Rb2K3NaF6 (rubidium potassium sodium fluoride) (C2) by DFT-PBEsol => formation enthalpy -2.62 eV per atom
Y3O4Br (P4/mmm) by MACE-MPA-0 (machine-learned potential) => formation enthalpy -3.34 eV per atom
PbSWO6 (P3) by DFT-PBEsol => formation enthalpy -1.64 eV per atom
Hf-Rh-Pd-Ag compound HfRhPdAg (Pmmm) by DFT (LDA) (remark: doubtful: it includes the strain energy of another functional's geometry) => formation enthalpy -0.63 eV per atom
Pt5Ga (C2/m) by DFT-HSE06 => formation enthalpy -0.36 eV per atom
Nb2MoSi6 (niobium molybdenum silicide) (C222) by mBEEF (remark: doubtful: it includes the strain energy of another functional's geometry) => formation enthalpy -0.42 eV per atom
Y-Ir-Al compound YIrAl2 (Cmcm) by TM => formation enthalpy -0.79 eV per atom
NaInSe2 (sodium indium selenide) (P-6m2) by DFT-r2SCAN => formation enthalpy -0.63 eV per atom